Simulation summary

* CsNbB2O6 in Pmn21: r²SCAN largest longitudinal e 0.50 C/m², largest longitudinal d 6.0 pC/N, largest shear d 13.9 pC/N, largest longitudinal g 72.0 mV m/N, largest clamped film e31f 0.84 C/m², largest harvesting figure 7.4 GPa
* Zn4P6ON12 in I-43m: r²SCAN largest longitudinal e 0.11 C/m², largest longitudinal d 0.5 pC/N, largest shear d 0.9 pC/N, size of hydrostatic d 0.0 pC/N, largest longitudinal g 6.6 mV m/N, largest thickness coupling k2 0.0 %
* MgBeS2 in Cm: r²SCAN largest longitudinal e 0.25 C/m², largest longitudinal d 2.9 pC/N, largest shear d 8.1 pC/N, size of hydrostatic d 0.6 pC/N, largest longitudinal g 43.2 mV m/N, largest thickness coupling k2 0.7 %
* Bi12CoO20 in I23: r2SCAN+U and HSE06 largest longitudinal e 1.42 C/m², largest longitudinal d 30.1 pC/N, largest shear d 52.1 pC/N, size of hydrostatic d 0.0 pC/N, largest longitudinal g 64.2 mV m/N, largest thickness coupling k2 5.1 %
* ZnNiMnO4 in P4122: r2SCAN+U and HSE06 largest longitudinal e 0.00 C/m², largest longitudinal d 0.0 pC/N, largest shear d 0.1 pC/N, size of hydrostatic d 0.0 pC/N, largest longitudinal g 0.0 mV m/N, largest thickness coupling k2 0.0 %
* CaBi2TiO6 in R3: r²SCAN largest longitudinal e 4.09 C/m², largest longitudinal d 152 pC/N, largest shear d 303 pC/N, size of hydrostatic d 34.0 pC/N, largest longitudinal g 127 mV m/N, largest thickness coupling k2 34.5 %
* CaMgNiH4 in P213: r²SCAN largest longitudinal e 0.62 C/m², largest longitudinal d 9.3 pC/N, largest shear d 16.1 pC/N, size of hydrostatic d 0.0 pC/N, largest longitudinal g 43.1 mV m/N, largest thickness coupling k2 1.9 %
* FeVSbO6 in P42nm: r2SCAN+U and HSE06 largest longitudinal e 0.35 C/m², largest longitudinal d 0.7 pC/N, largest shear d 0.4 pC/N, size of hydrostatic d 1.0 pC/N, largest longitudinal g 3.8 mV m/N, largest thickness coupling k2 0.2 %
* CoAsS in Pca21: r²SCAN largest longitudinal e 0.12 C/m², largest longitudinal d 0.5 pC/N, largest shear d 1.1 pC/N, size of hydrostatic d 0.2 pC/N, largest longitudinal g 2.5 mV m/N, largest thickness coupling k2 0.0 %
* MgGa2O4 in R3m: r²SCAN largest longitudinal e 0.35 C/m², largest longitudinal d 1.5 pC/N, largest shear d 2.8 pC/N, size of hydrostatic d 0.5 pC/N, largest longitudinal g 16.2 mV m/N, largest thickness coupling k2 0.4 %
* Ag3FeF8 in P1: PBEsol+U largest longitudinal e 0.12 C/m², largest longitudinal d 5.8 pC/N, largest shear d 11.9 pC/N, size of hydrostatic d 0.8 pC/N, largest longitudinal g 103 mV m/N, largest thickness coupling k2 0.6 %
* ZnGaON in Pca21: r²SCAN largest longitudinal e 0.91 C/m², largest longitudinal d 4.7 pC/N, largest shear d 7.3 pC/N, size of hydrostatic d 0.6 pC/N, largest longitudinal g 45.9 mV m/N, largest thickness coupling k2 2.8 %